Simulation summary

trigonal Al2YInN4 (P3m1), neutral vacancy on the Y sublattice (V_Y), under +3% of biaxial strain in the (0001) plane (on the ordered crystal's own axes), 32-atom cell | PBEsol | largest local spin magnetic moment μ_spin 0.506 μB
tetragonal SnSi9 (I-4), neutral Si interstitial (Si_i), 30-atom cell, Sn-rich | TPSS (remark: doubtful: it includes the strain energy of another functional's geometry) | E_f 3.53 eV
Sn2ZrSe6, sheet | r2SCAN | valence band maximum below the vacuum level 6.47 eV
Mg6Te5Se (C2/m) | HSE06 | bulk modulus B0 52 GPa
tetragonal Zn3GeSb4 (I-42m) | r2SCAN | lattice parameter along the a axis 5.953 Å | length of lattice vector c 12.61 Å
orthorhombic gadolinium chromite (Pnma) | HSE06 (remark: not the ground state) | largest local spin magnetic moment μ_spin 6.933 μB
UAsTe (P4/nmm), Se substituting for Te, 1 in 8 | HISS (remark: doubtful: the cells may be in different spin or electronic states, so their differences needn't come from the stated change) | total magnetization of the cell 19.74 μB | largest local spin magnetic moment μ_spin 2.652 μB
Ag2GeSbS4 (Pmn21), As substituting for S (site 2 of 3), 1 in 16 | PBEsol (remark: doubtful: the cells may differ in a second way, such as a distortion that only some of them made, so their differences needn't come from the stated change) | DOS within ~0.4 eV of EF 0.176 states/eV per atom